α-quartz SiO2 (P3221); r2SCAN; electron Fröhlich parameter α_e 1.62; binding energy of the electron polaron 174 meV; polaron mass for electrons 0.68 m₀; mean polar LO phonon energy 105 meV
SnBeP2 (I-42d, No. 122); r2SCAN; gravimetric heat capacity (T = 300 K) 0.433 kJ/(kg K)